First-principles data

When the Ca6AgGa5(010) surface (Cmmm) (film thickness 7.7 Å) is calculated with PBEsol, the specific surface energy is 0.86 J m-2. When the RuRhNi2(100) surface (I-4m2) (film thickness 5.4 Å) is calculated with r2SCAN, the specific surface energy is 2.83 J m-2. We ran PET-MAD-S 1.6 (machine-learned potential) on the (100) surface of K5H4F (Immm) (3.9 Å film) and found that its specific surface energy is 0.34 J m-2. When the (110) surface of MnRh5In4 (P4/mmm) (4.5 Å film) is calculated with r2SCAN, the specific surface energy is 1.48 J m-2. We ran HSE06 on the PtAu(10-10) surface (P6_3/mmc) (film thickness 7.3 Å) (remark: doubtful: it includes the strain energy of another functional's geometry) and found that its specific surface energy is 1.15 J m-2. We ran r2SCAN+rVV10 on the MgRh2Ni(100) surface (I-4m2) (film thickness 3.7 Å) and found that its specific surface energy is 1.95 J m-2. When the Pd2Al(110) surface (I4/mmm) (film thickness 14.5 Å) is calculated with PET-MAD-S 1.6 (machine-learned potential), the specific surface energy is 1.54 J m-2. When the Ir2PdGa3(110) surface (P4/mmm) (film thickness 8.2 Å) is calculated with r2SCAN+D3(BJ)+SOC, the specific surface energy is 1.87 J m-2. When the Co2PtNiAl2(110) surface (P4mm) (film thickness 5.9 Å) is calculated with r2SCAN, the specific surface energy is 2.04 J m-2. We ran HSE06 on the MgLuAlO4(11-20) surface (R3m) (film thickness 6.7 Å) and found that its specific surface energy is 1.15 J m-2. When the Pt3Au2Cu4(100) surface (C2/m) (film thickness 4.0 Å) is calculated with BEEF-vdW (remark: doubtful: it includes the strain energy of another functional's geometry), the specific surface energy is 1.43 J m-2. When the (010) surface of Y3Au4Ga2 (C2/m) (9.0 Å film) is calculated with PBEsol, the specific surface energy is 1.46 J m-2.